Calculated properties

Compound; Symmetry; Case; Functional; Surface formation energy [J m-2]
BaOTeZn; Cmcm; (010) face; r²SCAN+rVV10; 0.37
RbW2O6; R3m; (11-20) surface; r2SCAN; 0.72